LAK on r2SCAN geometries gives an O atom (bonded to 2 In and 2 Ga; 2.51 Å from the defect) at an O vacancy (charge 0; the missing O was bonded to 1 In and 2 Ga; nearest metals Ga at 1.6 Å, Ga at 1.7 Å, In at 2.2 Å, In at 3.3 Å and Ga at 3.5 Å) in amorphous indium gallium oxide with an atomic In:Ga ratio of 1:2 (remark: such values missed their lab check; a learned potential made the glass) a quadrupole coupling C_Q of ¹⁷O of 2.43 MHz.

r2SCAN on r2SCAN+rVV10 geometries predicts that one CO molecule in amorphous SiO2 of low density (at one cell's bottleneck, in a ring of 9 Si and 9 O atoms, centred 2.88 Å from the nearest atom of the undisturbed glass, closest contact C to O 2.85 Å) (remark: not checked against measurements; the glass is a bond-switching model) has a barrier to permeation (highest point of the easiest path through the glass, relative to the free gas) of 0.07 eV and a barrier to diffusion (highest point of the easiest path through the glass, relative to the lowest site) of 0.19 eV.

r2SCAN+rVV10 with spin–orbit coupling predicts that Al substitutional at the Sn site of freestanding single-layer 1T-SnSe<sub>2</sub> (remark: a carrier spreads over the cell; one charge is never the lowest in HSE06 (negative U); such values missed their lab check) has a transition level above valence band (+1/0) of 0.33 eV, a transition level below conduction band (+1/0) of 0.75 eV, a transition level relative to the vacuum level (+1/0) of -5.96 eV, a transition level above valence band (0/-1) of 0.31 eV, a transition level below conduction band (0/-1) of 0.76 eV and a transition level relative to the vacuum level (0/-1) of -5.98 eV.

HSE06 + Boltzmann transport with a constant mean free path gives orthorhombic Ga<sub>5</sub>Zr<sub>3</sub> (Cmcm, #63) (geometry optimized at the r²SCAN level, axis convention b < a < c) (remark: the same calculation in r2SCAN missed its lab check) an apparent carrier density from the size of the mean Hall coefficient at 295 K of 0.961 ×10²² cm⁻³ and a Hall mobility at 295 K per nm of mean free path of 2.76 cm²/(V s).

RPBE predicts that an isolated Co adatom on Ru(0001) whose top layer contains Si at a fraction of 1/4 (remark: the same calculation in r2SCAN+rVV10 missed its lab check on metal adatoms; the added element's arrangement is assumed) has an adsorption energy from the free atom (negative if bound) of -3.511 eV.

r2SCAN gives substitutional Mg on the Si site at the (112)[1-10] symmetric tilt grain boundary of C11b MoSi<sub>2</sub> (1.22 solute atoms/nm²) a shortest Mg-Si distance of 2.51 Å, a shortest Mg-Mo distance of 2.72 Å, a Bader charge of the Mg solute of 1.59 e and an expansion normal to the boundary, relative to the clean one of 0.02 Å.

ωB97X-D3(BJ) predicts that the gas-phase ligand-exchange reaction WF<sub>6</sub> + Si<sub>2</sub>H<sub>6</sub> → WHF<sub>5</sub> + SiH<sub>3</sub>SiH<sub>2</sub>F has a W-H distance (new bond in the first product) of 1.71 Å, a W-H Mayer bond order (new bond in the first product) of 0.95, a Hirshfeld charge on the W in the first product of 0.91 e, a Si-F distance (new bond in the second product) of 1.61 Å, a Si-F Mayer bond order (new bond in the second product) of 1.06 and a Hirshfeld charge on the Si at the reaction site in the second product of 0.33 e.

r2SCAN-D4/SMD//B3LYP-D4 with no outer waters predicts that the aqueous conversion of [Co(CHN4)(H2O)5]⁺ (octahedral, quartet, ligand bound by 1 ring N) to [Co(CHN4)(H2O)4]⁺ (trigonal bipyramidal, quartet, ligand bound by 1 ring N) (balanced by liquid water; ligand, in any protonation state: tetrazolate) (remark: not checked against measurements) has a standard Gibbs energy change at 25 °C of 19.8 kJ/mol.

scalar-relativistic MP2 predicts that an isolated pair of neutral Li and Nb atoms (lowest electronic state found, head-on collision, by centre-of-mass energy) (remark: not checked against measurements) has a distance of closest approach (at 1 eV) of 1.788 Å, a distance of closest approach (at 3 eV) of 1.568 Å, a distance of closest approach (at 10 eV) of 1.231 Å, a distance of closest approach (at 30 eV) of 0.980 Å, a distance of closest approach (at 100 eV) of 0.712 Å and a distance of closest approach (at 300 eV) of 0.500 Å.

rev-vdW-DF2 predicts that the reaction IrCp(CO)2* + O* → Ir(cyclo[CCHCHCHCH])(CO)2* + OH* on Ir(211) (remark: this method missed its lab check; a pose with a barely broken bond is lower) has an activation barrier from the separately adsorbed reactants of 2.16 eV.

r2SCAN+rVV10 gives the reaction Al-O + H2O → Al-OH + H-O of one molecule with one Al-O bond in Al<sub>2</sub>SiO<sub>5</sub> in the amorphous state (at one 1.87 Å bond picked as typical, with the attacked Al bonded to 5 O, and the leaving O to 4 Al at angles of 84°, 123° and 138° to the bond, at the transition state) (remark: a learned potential made the glass; the highest of 2 saddles) a Bader charge of the attacked Al of 2.50 e, a Bader charge of the leaving O of -1.53 e, a Bader charge of the molecule's O of -1.42 e and a Bader charge of the transferred H of 0.62 e.

r2SCAN predicts that polar orthorhombic (Pca21) ZrO2 with Sn on 18.8% of the cation sites (stress-free, one quasi-random Zr26Sn6O64 cell) (remark: not checked against measurements) has a lattice constant a of 5.346 Å, a lattice constant b of 5.055 Å and a lattice constant c of 5.110 Å.

rev-vdW-DF2 predicts that CH3C(CH)(CH3)NH2 adsorbed on Co(0001) has a shortest bond from adsorbate C to surface Co of 1.94 Å, a shortest bond from adsorbate H to surface Co of 1.83 Å, a shortest bond from adsorbate N to surface Co of 2.08 Å, a C-H bond length within the adsorbate of 1.16 Å, a C-C bond length within the adsorbate of 1.54 Å and a C-N bond length within the adsorbate of 1.52 Å.

r2SCAN+rVV10 predicts that GaN held in the flat h-BN-type structure with 41.7% cation substitution by scandium arranged as complete [0001] columns (Ga<sub>28</sub>Sc<sub>20</sub>N<sub>48</sub> cell at its equilibrium lattice parameters) has a mean Bader charge of Ga of 1.66 e, a mean Bader charge of Sc of 1.90 e and a mean Bader charge of N of -1.76 e.

r2SCAN-D4//PBE0-D3(BJ) predicts that the gas-phase reaction In(iPr-amd) + H2O → In(OH) + HiPr-amd (iPr-amd: N,N'-diisopropylacetamidinato) (remark: not checked against measurements; the saddle lies below the separated products; the reactants first form a complex; the barrier from the reactants' complex may be much higher) has an activation enthalpy at 298 K (one step, from separated reactants) of -33.0 kJ/mol.

r2SCAN predicts that tetragonal Ni<sub>4</sub>HfAs<sub>2</sub> (P4<sub>2</sub>/mnm, #136) (relaxed using the r2SCAN functional) has a product ρλ of resistivity and mean free path (constant mean free path, along a) of 14.2 ×10⁻¹⁶ Ω m², a product ρλ of resistivity and mean free path (constant mean free path, along c) of 9.38 ×10⁻¹⁶ Ω m² and a product ρλ of resistivity and mean free path (constant mean free path, from the conductivity's mean over directions) of 12.1 ×10⁻¹⁶ Ω m².

HSE06-D3(BJ)//r2SCAN+rVV10 predicts that the etch step (*Ge)2(*SiH)GeH + CH3(g) → (*Ge)2(*SiH)Ge• + CH4(g) (CH3• taking H) on Si<sub>0.5</sub>Ge<sub>0.5</sub>(100)(2×1) with one H per dimer atom (1.22 nm^2 surface supercell) (remark: this method missed its lab check on barriers; no saddle was found; one random arrangement of the alloy; semilocal DFT tends to lower or remove radicals' barriers) has an overall barrier (largest rise from any state to a later one, desorption included) of 0.18 eV.

r2SCAN on HSE06 geometries predicts that substitutional oxygen on the carbon site complexed with substitutional oxygen on the carbon site in 4H-SiC (4H polytype, charge -1, spin 1/2, on the hexagonal site of C and the hexagonal site of C, about C1 symmetry, nucleus: C with 4 Si at 1.87 to 1.94 Å, 1.94 Å from the atom with the most spin) (remark: in a test radical the isotropic part was over 25% off the all-electron value) has an isotropic ¹³C hyperfine coupling a of 40.1 MHz and an axial ¹³C hyperfine coupling b (A∥ = a + 2b) of 5.13 MHz.

r2SCAN+rVV10 predicts that layered hexagonal (held flat) AlN with Gd on 8.33% of the cation sites (stress-free, one quasi-random Al44Gd4N48 cell) (remark: not checked against measurements) has an energy relative to the wurtzite phase of 234.5 meV per formula unit.

scalar-relativistic r2SCAN predicts that the S + Sn system (two neutral atoms in free space) (lowest electronic state found, unrestricted calculation) has a net number of unpaired spins (0.25 Å apart) of 0.00, a net number of unpaired spins (0.3 Å apart) of 0.00, a net number of unpaired spins (0.35 Å apart) of 0.00, a net number of unpaired spins (0.4 Å apart) of 2, a net number of unpaired spins (0.45 Å apart) of 2 and a net number of unpaired spins (0.5 Å apart) of 2.

PBE0-D3(BJ) on r2SCAN+rVV10 geometries predicts that the reaction Si-N + HF → Si-F + H-N of one molecule with one Si-N bond in Hf<sub>2</sub>Si<sub>2</sub>O<sub>5</sub>N<sub>2</sub> in the amorphous state (one site chosen for a low TS energy: bond length 1.69 Å, Si under attack bound to 3 O and 1 N, departing N bound to 1 Si and 3 Hf at 95°, 97° and 138° from the bond) (remark: the same calculation in r2SCAN+rVV10 missed its lab check on reaction energies; a learned potential made the glass; other bonds change too; the search is unsure in glasses with a metal; the molecule falls apart with no barrier; the attacked bond doesn't fully break) has a reaction energy (from the free gas and the empty glass, negative if favourable) of -0.88 eV.

r2SCAN gives substitutional iron on the hafnium site in monoclinic HfO<sub>2</sub> (M<sub>tot</sub> = 5 μ_B at q = -1, M<sub>tot</sub> = 4 μ_B at q = -2) (remark: such values missed their lab check) a relaxation energy (charge -1, from the geometry of charge -2) of 0.83 eV, a Huang Rhys factor (charge -1, from the geometry of charge -2) of 15, an effective phonon energy (charge -1, along the -1/-2 configuration coordinate) of 47 meV, a relaxation energy (charge -2, from the geometry of charge -1) of 0.82 eV, a Huang Rhys factor (charge -2, from the geometry of charge -1) of 15 and an effective phonon energy (charge -2, along the -1/-2 configuration coordinate) of 45 meV.

r2SCAN+rVV10 predicts that one H2O molecule in Ta<sub>3</sub>N<sub>5</sub> in the amorphous state (most stable site in a single supercell, center 2.33 Å from the nearest unperturbed host atom, shortest guest–host distance d(H–N) = 2.20 Å, static) (remark: a learned potential made the glass; for the intact gas, which may also react with the glass) has a Bader charge of the molecule of 0.01 e, a longest bond length in the molecule of 0.984 Å, a largest displacement of an atom of the glass of 0.20 Å and a strain energy of the glass of 0.46 eV.

HSE06 on r2SCAN geometries predicts that a Zn atom (bonded to 4 O; 3.74 Å from the defect) at interstitial H (charge -1; as a hydroxyl; nearest metals Ga at 2.4 Å, Zn at 2.6 Å, In at 2.8 Å, Zn at 3.3 Å and Zn at 3.4 Å) in low-density amorphous InGaZnO<sub>4</sub> (4.75 g/cm³) (remark: such values missed their lab check; a learned potential made the glass; metals trap two of the electrons, and in HSE06 such forms are almost never as stable as charge +1; includes a lasting rearrangement of the glass) has a quadrupole coupling C_Q of ⁶⁷Zn of -9.7 MHz.